Ge3C2 [Imm2], point defect V_{C}^0 (site 2 of 2), 30-atom cell by DFT (r2SCAN) → density of states within about 0.4 eV of the Fermi level 0.128 states/eV per atom
IrCoPtAl [P4mm], (110) slab, 5.9 Å film by DFT (LDA) → net moment 0.57 μB/atom
La2Zn2CdGa2 [C2/m] by HSE12 → calculated band gap 0.00 eV
Hf4SbAs [Cmcm] by DFT (PBEsol) → energy of formation -0.60 eV/atom
Ga4Al2N3P3 [P2], point defect V_{Al}^0 (site 2 of 2), 24-atom cell by hybrid DFT (HSE06) (remark: doubtful) → net spin moment of the cell 0.250 μB, largest spin moment on one atom 0.035 μB
Y2IrSi2 [C2/m] by vdW-DF-cx → density of states within about 0.2 eV of the Fermi level 0.644 states/eV per atom
Mg3Y4Ru2 [P2/m] by DFT (r2SCAN) → lattice constant a 7.376 Å, lattice constant b 3.982 Å, lattice constant c 8.166 Å
Ni4Cu4Zn [I4/mmm] by PET-OMat-S (machine-learned potential) → lowest optical phonon at the zone centre (negative if imaginary) 148.1 cm⁻¹
Ti2IrSi2 [P4/mbm] by DFT (r2SCAN) → energy of formation -0.97 eV/atom
Y2Ir6Al3B [P-6m2] by DFT (r2SCAN) → density 12.24 g/cm³, mean distance to the nearest neighbour 2.482 Å, lattice constant a 5.562 Å, lattice constant c 7.204 Å, mean distance from B to its 6 nearest neighbours 2.283 Å, mean distance from Al to its 6 nearest neighbours 2.458 Å
Ag4CuAuN2Te8 [P-4] by DFT (r2SCAN) → density 6.901 g/cm³, mean distance to the nearest neighbour 2.423 Å, lattice constant a 6.313 Å, lattice constant c 10.51 Å, mean distance from Cu to its 4 nearest neighbours 2.527 Å, mean distance from Au to its 4 nearest neighbours 2.682 Å
MgZnO2 [P4/nmm], (100) slab, 9.0 Å film by rigid-ion Morse (force field) → surface energy 1.97 J/m2
YPt2Sn [P6_3/mmc] by hybrid DFT (HSE06) → calculated band gap 0.00 eV
PtCu4 [I4/m], (001) slab, 7.4 Å film by SOGGA (remark: doubtful: the k-mesh, or the interpolation on it, may be too coarse) → work function 4.83 eV
WTiMo2S8 [Pmm2], point defect V_{Mo}^0 (site 1 of 2), 24-atom cell, from the pure elements by OFR2 (remark: doubtful: it includes the strain energy of another functional's geometry) → defect formation energy 6.57 eV
Ti2Ag [I4/mmm], Na substituting for Ag, 20% Na by r²SCAN+SOC → density of states within about 0.4 eV of the Fermi level 0.763 states/eV per atom
Y2CoAl [P4/mmm], point defect Sn_{Al}, 1 in 8 by hybrid DFT (HSE06) → substitution energy -0.76 eV
Zr3Co8Zn [Cm] by r²SCAN+rVV10 → density of states within about 0.4 eV of the Fermi level 0.876 states/eV per atom, spin polarisation near the Fermi level -39.71 %, largest spin moment on one atom 1.552 μB
Pd3V2S8 [P-3m1], sheet, 1 layer by PET-MAD-S 1.6+D3(BJ) (machine-learned potential) → energy of formation -0.54 eV/atom
La3Pt7Ag2 [C2/m], neutral Pt-on-Ag antisite, 36-atom cell, from the pure elements by DFT (r2SCAN) → defect formation energy -1.19 eV
SrNi2Ge [R-3m], (11-20) slab, 8.2 Å film by hybrid DFT (HSE06) (remark: doubtful: it includes the strain energy of another functional's geometry) → surface energy 1.21 J/m2
TiNbZn2 [P4/mmm], point defect V_{Ti}^0, 32-atom cell by hybrid DFT (HSE06) → density of states within about 0.4 eV of the Fermi level 0.536 states/eV per atom
K4NaLiP2 [C2/m] by hybrid DFT (HSE06) (remark: doubtful: it includes the strain energy of another functional's geometry) → energy of mixing from K2NaP and K2LiP in the P63/mmc structure 6.356 meV/atom
Sr2Ni3 [Cmce], (110) slab, 6.7 Å film by SevenNet-l3i5 (machine-learned potential) → surface energy 0.58 J/m2